Simulation summary

When aqueous [Cu(NH3)2(H2O)4]²⁺ (octahedral, doublet) is calculated with B3LYP-D4/C-PCM with no outer waters, the bond length from Cu to ammonia is 1.989 Å, the shortest bond length from Cu to water is 2.219 Å and the longest bond length from Cu to water is 2.278 Å.